Calculated properties

zinc-blende BN, B-site C adjacent to a N vacancy (CB–VN), charge +1, spin 1/2, about C3v symmetry, nucleus: N with 4 B at 1.52 to 1.57 Å, 4.09 Å from the atom with the most spin, mean of 3 alike; DD-PBE0 on HSE06 geometries; isotropic ¹⁴N hyperfine coupling a 3.51 MHz; axial ¹⁴N hyperfine coupling b (A∥ = a + 2b) 0.93 MHz; quadrupole coupling eQVzz/h of ¹⁴N 0.26 MHz; net spin on the atom (in its Voronoi cell) 0.015 electrons